Computed values

bond-breaking step CH₃CH₂I* → CH₃CHI* + hydrogen adatom on ruthenium (0001) with a preadsorbed CH₃ density of 5.9 nm⁻², slab area 1.02 × 10⁻¹⁴ cm² per cell by harmonic transition-state theory on r²SCAN+rVV10//rev-vdW-DF2 (remark: the same calculation in rev-vdW-DF2 missed its lab check on clean surfaces' barriers; the barrier may be too high, as the path starts above the reactants' lowest state) => log10 of the forward rate constant in s⁻¹ (200 °C) 4.7, log10 of the forward rate constant in s⁻¹ (300 °C) 6.0, log10 of the forward rate constant in s⁻¹ (400 °C) 6.9